DFT results

When the (11-20) surface of Ti4GaAlN2 (P-6m2) (7.4 Å film) is calculated with GGA-PBEsol, the surface formation energy is 2.45 J/m².

When the (110) facet of tetragonal Y$_2$CuGa (#123) (7.3 Å thick) is calculated with HSE (remark: doubtful: it includes the strain energy of another functional's geometry), the surface formation energy is 1.12 J/m².

We ran MEAM (force field) on the (100) facet of orthorhombic V$_2$Ni$_3$ (#63) (12.6 Å thick) and found that its surface formation energy is 2.37 J/m².

We ran GGA-PBEsol on the (10$\bar{1}$0) facet of rhombohedral ZnSnF$_6$ (#148) (6.0 Å thick) and found that its surface formation energy is 0.49 J/m².